Calculated properties

amorphous InGaZnO₄ cooled from the melt at 270 K/ps, hydroxyl's O at interstitial H (charge +1) by r²SCAN with a full core hole (remark: such values missed their lab check; a learned potential made the glass; some sites include a lasting rearrangement of the glass) -> intensity-weighted mean energy of the O K-edge absorption from 528 to 548 eV, averaged over the 3 sites bonded to 1 indium and 1 gallium atoms, with 1 eV broadening and calibration to the measured peak of ZnO 539.50 eV, center of gravity of the O K-edge absorption from 528 to 548 eV (mean of the 3 sites coordinated to 1 In, 1 Ga and 1 Zn, with 1 eV broadening, energy scale calibrated to the measured ZnO peak) 539.52 eV, mean shift of the O K-edge absorption onset relative to the same atom in the defect-free structure (16 sites) 1.93 eV, O K-edge XANES onset shift vs. the same atom without the defect (min of 16 sites) 1.37 eV, chemical shift of the O K absorption edge onset relative to the same atom with no defect (top of the range over 16 sites) 2.56 eV, SD (1σ) of the shift in O K-edge XANES onset energy over 16 sites 0.39 eV
amorphous oxide with a metal composition of In:Ga:Zn = 4:2:3, hydroxyl's O at interstitial H (charge +1) by LAK with a full core hole on r²SCAN geometries (remark: such values missed their lab check; a learned potential made the glass; some sites aren't minima in HSE06; some sites include a lasting rearrangement of the glass) -> centroid of the O K-edge X-ray absorption spectrum between 528 and 548 eV, broadened by 1 eV, aligned to the experimental peak of ZnO and averaged over 16 sites 539.36 eV, spectral centre of mass of the O K-edge absorption (528 to 548 eV, 1 eV smearing, calibrated using the measured peak of ZnO, minimum among 16 sites) 538.92 eV, O K-edge absorption centroid (528–548 eV, 1 eV broadening, calibrated to the measured ZnO peak, maximum over 16 sites) 539.74 eV, O K-edge centroid scatter (1σ, 16 sites) 0.22 eV, intensity-weighted mean energy of the O K-edge absorption from 528 to 548 eV, averaged over the 3 sites bonded to 2 indium and 1 zinc atoms, with 1 eV broadening and calibration to the measured peak of ZnO 539.59 eV, intensity-weighted mean energy of the O K-edge absorption from 528 to 548 eV, averaged over the 6 sites bonded to 1 indium and 2 zinc atoms, with 1 eV broadening and calibration to the measured peak of ZnO 539.26 eV
amorphous-phase Ga₂O₃, O atom (of those within 4 Å) whose 1s level changes most at an O vacancy (charge 0) by r²SCAN with a full core hole (remark: such values missed their lab check; a learned potential made the glass; some sites include a lasting rearrangement of the glass) -> centroid of the O K-edge X-ray absorption spectrum between 528 and 548 eV, broadened by 1 eV, aligned to the experimental peak of ZnO and averaged over 17 sites 538.78 eV, spectral centre of mass of the O K-edge absorption (528 to 548 eV, 1 eV smearing, calibrated using the measured peak of ZnO, minimum among 17 sites) 538.25 eV, O K-edge absorption centroid (528–548 eV, 1 eV broadening, calibrated to the measured ZnO peak, maximum over 17 sites) 539.21 eV, O K-edge centroid scatter (1σ, 17 sites) 0.29 eV, centroid of the O K-edge X-ray absorption spectrum between 528 and 548 eV, broadened by 1 eV, aligned to the experimental peak of ZnO and averaged over the 12 sites where O is coordinated by 3 Ga 538.80 eV, centroid of the O K-edge X-ray absorption spectrum between 528 and 548 eV, broadened by 1 eV, aligned to the experimental peak of ZnO and averaged over the 3 sites where O is coordinated by 4 Ga 538.87 eV